Simulation summary

| Compound | Space group | Case | Functional | a-axis lattice constant [Å] | b lattice parameter [Å] | Lattice constant c [Å] | Shortest C···C pair distance d_min [Å] |
|---|---|---|---|---|---|---|---|
| Si6CN7 | Pm | close pair | DFT (PBEsol) | 7.688 | 5.849 | 7.695 | 2.864 |